crystal	system	method	remark	result
Al(110) slab, initially bare, with H surface coverage of 1.1 atoms per square nanometre	reaction 1/2 H2(g) → H(surface), surface unit cell of 0.90 nm²	r²SCAN+rVV10	this method missed its lab check	mean energy of reaction for building up this coverage from zero 0.02 eV
4H-SiC(0001), with one H on each top Si atom, after replacing 9.2 H per nm² by F	reaction H(surface) + 1/2 F2(g) → F(surface) + 1/2 H2(g), surface unit cell of 0.98 nm²	rev-vdW-DF2//r²SCAN+rVV10	r2SCAN+rVV10 missed its lab check on metals; a rebuilt layer, which a real surface needn't reach; on the hexagonally stacked one of this polytype's two terraces	mean energy of reaction for building up this coverage from zero -3.98 eV
Si(111) with one H on every top Si atom after H→I exchange of 5.2 per nm²	reaction H(surface) + 1/2 I2(g) → I(surface) + 1/2 H2(g), surface unit cell of 1.15 nm²	HSE06//r²SCAN+rVV10	r2SCAN+rVV10 missed its lab check on metals	mean energy of reaction for building up this coverage from zero -0.63 eV
initially bare Cu(111), after adsorbing 18.2 F per nm²	reaction HF(g) → F(surface) + 1/2 H2(g), 0.66 nm² cell	RPBE//r²SCAN+rVV10	r2SCAN+rVV10 missed its lab check; a rebuilt layer, which a real surface needn't reach	mean energy of reaction for building up this coverage from zero 0.47 eV
initially bare AlN(10-10), after adsorbing 13.0 H per nm²	reaction 1/2 H2(g) → H(surface), 0.93 nm² cell	r²SCAN+rVV10	not checked against measurements	mean energy of reaction for building up this coverage from zero -0.85 eV; mean energy of reaction for raising the coverage from 8.6 per nm² to this value -0.75 eV
SiO2(101) (α-cristobalite, starting termination 4.9 F/nm², then O → 2 F at 3.7 sites/nm²)	reaction O(surface) + F2(g) → 2 F(surface) + 1/2 O2(g), surface unit cell of 1.63 nm²	rev-vdW-DF2//r²SCAN+rVV10	not checked against measurements	mean energy of reaction for building up this coverage from zero -3.72 eV
rearranged form of amorphous Si3N4 with F and NH, after replacing 2.6 N per nm² by 3 F each	reaction N(surface) + 3 HF(g) → 3 F(surface) + NH3(g), 1.16 nm² cell	HSE06//r²SCAN+rVV10	not checked against measurements; a rebuilt layer, which a real surface needn't reach; its edge-sharing tetrahedra may be unusually reactive; one patch of a glass that a learned potential made	mean energy of reaction for building up this coverage from zero -3.82 eV; mean energy of reaction for raising the coverage from 1.7 per nm² to this value -3.54 eV
bare RuAl(110) following nitrogen adsorption, 1.0 × 10¹⁴ cm⁻² N added	reaction N(g) → N(surface), surface unit cell of 1.00 nm²	rev-vdW-DF2//r²SCAN+rVV10	r2SCAN+rVV10 missed its lab check; r2SCAN+rVV10's magnetism here may be an artefact	mean energy of reaction for building up this coverage from zero -6.02 eV
initially bare rutile TiO2(110), after adsorbing 3.5 HCl per nm²	reaction HCl(g) → HCl(surface, split or whole), 1.15 nm² cell	RPBE//r²SCAN+rVV10	not checked against measurements; a rebuilt layer, which a real surface needn't reach; sensitive to the slab's thickness	mean energy of reaction for building up this coverage from zero -0.48 eV; mean energy of reaction for raising the coverage from 2.6 per nm² to this value -0.31 eV
amorphous HfO2 with 6.7 OH/nm² after adsorption of 0.8 HF/nm²	reaction HF(g) → HF(surface, split or whole), surface unit cell of 1.20 nm²	r²SCAN+rVV10	not checked against measurements; a rebuilt layer, which a real surface needn't reach; one patch of a glass that a learned potential made	mean energy of reaction for building up this coverage from zero -1.70 eV
slab of Si0.5Ge0.5(100)-(2×1) with each dimer atom's dangling bond saturated by one Cl and a further 1.6 O atoms adsorbed per nm²	reaction 1/2 O2(g) → O(surface), surface unit cell of 1.23 nm²	HSE06//r²SCAN+rVV10	r2SCAN+rVV10 missed its lab check on metals; a rebuilt layer, which a real surface needn't reach; one random arrangement of the alloy	mean energy of reaction for building up this coverage from zero -3.49 eV; mean energy of reaction for raising the coverage from 0.8 per nm² to this value -3.51 eV
Ir(111) slab, initially bare, with F surface coverage of 5.2 atoms per square nanometre	reaction HF(g) → F(surface) + 1/2 H2(g), surface unit cell of 0.76 nm²	r²SCAN+rVV10	this method missed its lab check	mean energy of reaction for building up this coverage from zero 0.17 eV
initially bare NiAl(110), after adsorbing 13.0 O per nm²	reaction H2O(g) → O(surface) + H2(g), 0.92 nm² cell	r²SCAN+rVV10	this method missed its lab check; a rebuilt layer, which a real surface needn't reach; r2SCAN+rVV10's magnetism here may be an artefact	mean energy of reaction for building up this coverage from zero -1.55 eV
monolayer MoS2, after adsorbing 2.9 H per nm²	reaction H(g) → H(surface), 1.40 nm² cell	rev-vdW-DF2//r²SCAN+rVV10	not checked against measurements	mean energy of reaction for building up this coverage from zero -0.97 eV
bare GaAs(110) following chlorine adsorption, 13.3 × 10¹⁴ cm⁻² Cl added	reaction HCl(g) → Cl(surface) + 1/2 H2(g), surface unit cell of 1.35 nm²	rev-vdW-DF2//r²SCAN+rVV10	r2SCAN+rVV10 missed its lab check on metals; a rebuilt layer, which a real surface needn't reach	mean energy of reaction for building up this coverage from zero -0.61 eV
amorphous InGaZnO4 slab with 15.5 H adatoms per nm² on its originally bare surface	reaction H(g) → H(surface), surface unit cell of 1.16 nm²	RPBE//r²SCAN+rVV10	not checked against measurements; a rebuilt layer, which a real surface needn't reach; electrons probably enter the slab's conduction band, so it's sensitive to the cell and method; one patch of a glass that a learned potential made	mean energy of reaction for building up this coverage from zero -2.50 eV
initially bare InP(110), after adsorbing 5.4 H per nm²	reaction H(g) → H(surface), 1.47 nm² cell	HSE06//r²SCAN+rVV10	r2SCAN+rVV10 missed its lab check on metals	mean energy of reaction for building up this coverage from zero -2.47 eV
HCl/β-Ga2O3(010) (reconstructed, initially bare, HCl coverage 15.3 nm⁻²)	reaction HCl(g) → HCl(surface, split or whole), surface unit cell of 1.37 nm²	RPBE//r²SCAN+rVV10	not checked against measurements; a rebuilt layer, which a real surface needn't reach	mean energy of reaction for building up this coverage from zero -0.53 eV; mean energy of reaction for raising the coverage from 10.2 per nm² to this value -0.05 eV
initially bare Ru(0001), after adsorbing 15.9 H per nm²	reaction H(g) → H(surface), 0.76 nm² cell	RPBE//r²SCAN+rVV10	r2SCAN+rVV10 missed its lab check	mean energy of reaction for building up this coverage from zero -2.69 eV
initially clean Ge(100)-p(2×2) with buckled dimers after adsorption of 6.3 Br atoms per nm²	reaction 1/2 Br2(g) → Br(surface), surface unit cell of 1.28 nm²	rev-vdW-DF2//r²SCAN+rVV10	r2SCAN+rVV10 missed its lab check on metals	mean energy of reaction for building up this coverage from zero -1.71 eV; mean energy of reaction for raising the coverage from 4.7 per nm² to this value -1.74 eV
Mo(110) slab, initially bare, with N surface coverage of 3.6 atoms per square nanometre	reaction NH3(g) → N(surface) + 3/2 H2(g), surface unit cell of 0.84 nm²	r²SCAN+rVV10	this method missed its lab check	mean energy of reaction for building up this coverage from zero -1.06 eV
initially bare α-Al2O3(0001), after replacing 0.7 O per nm² by 2 Cl each	reaction O(surface) + 2 HCl(g) → 2 Cl(surface) + H2O(g), 1.37 nm² cell	(RPA+rSE)@PBEsol//r²SCAN+rVV10	not checked against measurements	mean energy of reaction for building up this coverage from zero -1.39 eV
initially bare TiN(100), after replacing 2.8 N per nm² by 3 F each	reaction N(surface) + 3/2 F2(g) → 3 F(surface) + 1/2 N2(g), 0.71 nm² cell	r²SCAN+rVV10	not checked against measurements; a rebuilt layer, which a real surface needn't reach	mean energy of reaction for building up this coverage from zero -10.92 eV
initially clean w-ZnO(10-10) after exchanging 1.5 O per nm² for 2 Br each	reaction O(surface) + 2 HBr(g) → 2 Br(surface) + H2O(g), surface unit cell of 1.34 nm²	HSE06//r²SCAN+rVV10	not checked against measurements	mean energy of reaction for building up this coverage from zero -2.52 eV; mean energy of reaction for raising the coverage from 0.7 per nm² to this value -2.53 eV